ordered Sn0.8Ge0.2S (I4) by SOGGA11 (remark: doubtful) → harmonic mean of the directional hole effective masses 0.152 m₀
Th2As2Se (P-3m1) by r2SCAN (remark: doubtful) → harmonic mean of the directional hole effective masses 0.782 m₀